DFT results

Compound, Case, Functional, Remark, Δlog₁₀(uptake rate) at 250 °C (bare Si minus Al2O3), Δlog₁₀(uptake rate) at 400 °C (bare Si minus Al2O3), Δlog₁₀(uptake rate) at 550 °C (bare Si minus Al2O3)
"bare Si(100), with buckled dimers (p(2×2)) versus amorphous Al2O3 with 7.2 OH per nm²", "initial uptake of SnCl4 with no inhibitor, precursor at 10 Pa", transition-state theory on optB88-vdW//r2SCAN+rVV10 (no better than guessing on published processes), "r2SCAN+rVV10 missed its lab check on sticking probabilities; first steps on ideal surfaces, not a film's selectivity; one patch of a glass that a learned potential made; the slab has a lower form; this approach missed its lab check on selectivity; uptake on bare Si may be too high", 0.1, 0.5, 1.2